[GGA-PBEsol] SnNi5 (R32): density of states within about 0.4 eV of the Fermi energy = 1.514 states/eV per atom, electron spin polarization in an energy window around EF = -5.99 %, highest spin moment of any atom = 0.096 μ_B
[HISS] In3Ga2AsSb4 (Imm2): calculated bandgap energy = 0.51 eV
[r2SCAN-L] MgIrP (Pnma), neutral H interstitial, 24-atom cell, from the pure elements (remark: doubtful: it includes the strain energy of another functional's geometry): formation energy E_f = 0.77 eV
[v2-sregTM] Al8Mo3 (C2/m): density of states within about 0.4 eV of the Fermi energy = 0.189 states/eV per atom
[WC] lithium metasilicate (110) (Cmc2_1), 14.0 Å film: ionisation energy = 5.74 eV
[HISS] CrTiSr2O6 (Fm-3m), neutral Ti monovacancy, 40-atom cell: cell spin magnetic moment = 4 μ_B, highest spin moment of any atom = 1.089 μ_B
[HSE06] Ga7P2AsSb4 (R3m): calculated energy separation between the highest filled and lowest empty states = 0.039 eV
[r²SCAN] InCuPd2 (11-20) (P3m1), 5.8 Å film: density of states within about 0.2 eV of the Fermi energy = 0.529 states/eV per atom
[r²SCAN] Zn3Cd4S5Te2 (R3m), neutral S monovacancy (site 3 of 5), 42-atom cell, from the pure elements: formation energy E_f = 3.04 eV
[r²SCAN] ScCsS2 (11-20) (P6_3/mmc), 3.8 Å film: ionisation energy = 5.14 eV
[GGA-PBEsol] WCoCa2O6 (P2_1/c), neutral Co monovacancy, 40-atom cell, from the pure elements (remark: doubtful): formation energy E_f = 1.07 eV
[GGA-PBEsol] GaZnCuIr (I-4m2): mean atomic volume = 13.1 Å3/atom
[r2SCAN+SOC] PdIrY2C (P4/mmm), neutral Ir monovacancy, 40-atom cell: density of states within about 0.4 eV of the Fermi energy = 0.391 states/eV per atom
[r²SCAN] Pd4ZrHf3Ge4 (Cm): Zr–neighbour distance averaged over the 14 closest atoms = 3.044 Å, Hf–neighbour distance averaged over the 14 closest atoms = 3.036 Å
[r²SCAN] IrMg6 (Cmcm): unit-cell parameter a = 8.373 Å, cell parameter along the b axis = 7.365 Å, c-axis lattice parameter = 9.175 Å
[GGA-PBEsol] TiTaNbIr (F-43m): density of states within about 0.4 eV of the Fermi energy = 0.777 states/eV per atom
[r²SCAN] In2NbTa2Se6 (C2), Pb on the Ta site, 1 in 6 (remark: doubtful: the cells may differ in a second way, such as a distortion that only some of them made, so their differences needn't come from the stated change): c-axis lattice parameter = 9.133 Å, relative change in mean atomic volume = 5.471 %
[TM] AlZn2AgSe4 (100) (I-42m), 14.4 Å film: ionisation energy = 5.80 eV
[r²SCAN] CuPt3Co2 (101) (P4/mmm), 10.4 Å film: mean nearest-neighbour (NN) spacing = 2.556 Å, film thickness (nucleus to nucleus) = 9.409 Å, shortest nearest-neighbor distance = 2.386 Å
[LDA] zinc aluminate (Cmcm): electron effective mass = 0.33 m₀
[GGA-PBEsol] BiScCa2O6 (P2_1/c): modulus of rigidity (Hill average) = 76.04 GPa, aggregate Young's modulus Y (VRH) = 193.4 GPa, Voigt-Reuss-Hill Poisson ratio ν_VRH = 0.272, isotropic aggregate VP = 6.580 km s⁻¹, polycrystalline shear wave velocity = 3.684 km s⁻¹
[PBEsol+SOC] ZrAg2RbCsTe4 (P2), neutral antisite Ag on the Zr sublattice, 36-atom cell (remark: doubtful: the moment doesn't fit the electron count, so bands are partly filled on this k-mesh): cell spin magnetic moment = 0.536 μ_B, highest spin moment of any atom = 0.045 μ_B
[WC] body-centered cubic gold: density of states within about 0.4 eV of the Fermi energy = 0.278 states/eV per atom
[r2SCAN-L] zinc-blende InP (F-43m): calculated widest DOS gap near the Fermi level EF = 0.858 eV, calculated energy separation between the highest filled and lowest empty states = 0.858 eV; vs observed: band gap = 1.35 eV (300 K)
[r2SCANh] TaLaBa2O6 (C2/m), Ag on the Ta site, 1 in 4: calculated widest DOS gap near the Fermi level EF = 2.284 eV, calculated energy separation between the highest filled and lowest empty states = 1.679 eV
[MACE-MPA-0 (machine-learned potential)] In4GaP4As (Imm2): heat of formation = -0.26 eV/atom
[rVV10] HfTeSe4 (C2/m), freestanding sheet, 3 layers: direction-averaged hole mass mh (harmonic mean) = 0.169 m₀
[r²SCAN] FeSrO6I (P312) (remark: not the ground state): mean atomic volume = 13.9 Å3/atom
[HSE06] AuNiPd2 (110) (P4/mmm), 5.9 Å film: calculated bandgap energy = 0.00 eV
[LDA] BaIrSnGe (P4/nmm): density of states within about 0.4 eV of the Fermi energy = 0.424 states/eV per atom
[SevenNet-0 (machine-learned potential)] Al5CuPtSr (010) (Imm2), 7.3 Å film: surface formation energy = 0.87 J m⁻²
[GGA-PBEsol] Co3NiAl3 (R3m), Ru substituting for Co (site 1 of 3), 8.33% Ru: density of states within about 0.4 eV of the Fermi energy = 1.027 states/eV per atom, electron spin polarization in an energy window around EF = -41.86 %, highest spin moment of any atom = 1.324 μ_B